Computed values

| crystal | symmetry | system | theory | result |
|---|---|---|---|---|
| SnLi6Ge2O9 | C2 | - | r2SCAN | formation energy -2.10 eV/atom |
| Sc2NaKO4 | R-3m | - | r2SCAN | volume 12.6 Å³/atom |
| Ir2Sr | Fd-3m | (111) slab | PBE | surface energy 1.14 J/m2 |
| Ba3AsO | Cmcm | - | r²SCAN+rVV10 | magnetic moment 0.18 μB/atom |
| Al2CO | Pna21 | - | r2SCAN | volume 11.1 Å³/atom |
| Si: silicon with 3 As added and 4 Si removed, in charge state +1, structure 1455d5 | - | - | r2SCAN | energy from the start -0.70 eV |
| perovskite CaRbH3 | - | - | r2SCAN | magnetic moment 0.00 μB/atom |
| CuNdO2 | P63/mmc | - | PBEsol | electronic permittivity 5.07; lowest optical vibration at Γ 18 cm⁻¹; highest vibration at Γ, with the longitudinal shift 719 cm⁻¹ |
| CuRbH2 | P4/mmm | - | HSE06 | calculated band gap 1.99 eV |
| PdAcN | P42/mmc | - | r2SCAN | density 9.69 g/cm³; energy above competing phases 137 meV/atom; cohesive energy 5.02 eV/atom; states at Fermi level 0.12 per eV per atom |
| Al2ZnS4 | P1 | - | HSE06 | calculated least direct gap 3.47 eV |
| K4O(SO4) | C2 | - | r2SCAN | density 2.29 g/cm³; cohesive energy 3.77 eV/atom |